Computed values

- ordered BeS$_{0.5}$Se$_{0.5}$ (P-4m2), +0.8% [110] uniaxial strain: GLLB-SC calculated band-gap energy 4.14 eV